First-principles data

MgZn2P2 (P-3m1, trigonal) | r²SCAN+rVV10 | shear modulus of elasticity: 45 GPa | Young modulus: 115 GPa
In2SbTe (P4/mmm, tetragonal) | DFT (r2SCAN) | calculated band gap Eg: 0.0 eV
LiAgIn2Te4 (I-42m, tetragonal) | DFT (r2SCAN) | average volume per atom: 34 A^3/atom
Gd2W3O12 (P213, cubic), window: 770 1250 | DFT (r2SCAN) | strongest IR peak position (770–1250 cm⁻¹): 823 cm⁻¹ | IR intensity of the strongest mode between 770 and 1250 cm⁻¹: 8281 km/mol per formula unit | ΣI_IR/V (770–1250 cm⁻¹): 32.58 km/mol per Å³ | IR intensity ratio I_max(770–1250 cm⁻¹)/I_total(full spectrum): 57 % | highest Γ-point phonon frequency without LO–TO splitting: 1010 cm⁻¹